With GGA-PBEsol, we obtain for the band of the Si-O stretch of O bonded to Mo and Si (the lower in wavenumber of 2 such; one mode per cell) at the reacting site before the step O-H* + (O)2MoCl3* → (O)3MoCl2* + HCl (earlier: MoCl5 binds at O-H and loses Cl as HCl, then the grafted group loses Cl as HCl to another O-H) on amorphous SiO2 with 4.1 OH per nm² (1.5 nm² cell) (remark: one small patch, and a learned potential made the glass) a d_avg of the bonds involved in the stretching mode of 1.662 Å.